With optB88-vdW, we obtain for a neutral Zn interstitial in CdZn5O6 (P3m1) (36-atom cell, from the pure elements) (remark: doubtful: it includes the strain energy of another functional's geometry) a formation energy of 0.98 eV.
With r2SCAN, we obtain for the (101) facet of BaCu₂As₂ (No. 139) (11.8 Å thick layer) a density of states within about 0.2 eV of the Fermi level of 0.461 states/eV per atom.
With PBEsol, we obtain for a 2D form of SnGeS₂Te₂ (remark: doubtful: it includes the strain energy of another functional's geometry) a formation energy of -0.11 eV per atom.
Calculations on LuTlAsCl (R3m) with PBEsol+D3(BJ) yield a hole mass (harmonic mean over directions) of 1.022 m_e.
With r2SCAN, we obtain for a neutral Ir vacancy (V_Ir) in rutile IrO₂ (24 atoms per supercell) a density of states within about 0.4 eV of the Fermi level of 0.514 states/eV per atom.
When MgO (Fm-3m) is measured, the ionisation energy is 9.1 eV (UPS). With LDA, we obtain for the (110) facet of MgO (No. 225) (13.4 Å thick layer) an ionization energy of 4.60 eV.
Calculations on the (001) facet of Pt₃Au (No. 15) (6.9 Å thick layer) with PBEsol yield a mean distance to the nearest neighbour of 2.743 Å, a distance between the film's outermost nuclei of 4.924 Å and a shortest distance between two atoms of 2.710 Å.
Measurements on MnAs (P63/mmc) find a formation enthalpy of -13.7 kcal/mol (298 K). With MACE-MPA-0 (machine-learned potential), we obtain for MnAs (No. 62) a formation energy of -0.30 eV per atom.